Calculated properties

compound; symmetry; system; functional; remark; result
amorphous In-Ga-Zn oxide (In:Ga:Zn = 2:1:1); -; "O atom (bonded to 2 In and 2 Zn; 3.17 Å from the defect) at an O vacancy holding one H (charge +1; as H on metal; the missing O was bonded to 2 In and 2 Zn; nearest metals Zn at 2.0 Å, In at 2.2 Å, In at 2.2 Å, Zn at 2.5 Å and Zn at 3.5 Å)"; r²SCAN; "such values missed their lab check; a learned potential made the glass"; "nuclear quadrupole coupling constant C_Q of ¹⁷O 1.23 MHz; electric field gradient asymmetry parameter 0.84"
tantalum mononitride; Fm-3m, cubic; decohesion between adjacent (100) planes; r²SCAN; "this method missed its lab check; in r2SCAN the structure is unstable, or nearly so, even before it's strained; may depend on the slab's thickness; r2SCAN probably overstates the clean faces' magnetism; leaves out plastic flow and lattice trapping"; "Griffith K_Ic for the least tough crack-front direction 0.75 MPa m^0.5; Griffith fracture toughness K_Ic (max. over crack front orientations) 0.76 MPa m^0.5"